Computed values

## Ni2Mn3Nb(PO4)6 (P1)
r2SCAN+U results
electron effective mass m*: 2.10 mₑ